According to r²SCAN+rVV10, Sr3In2As4 [Pnnm] has an elastic constant (C44) of 44.8 GPa, an elastic constant (C55) of 33.8 GPa and an elastic constant (C66) of 23.6 GPa.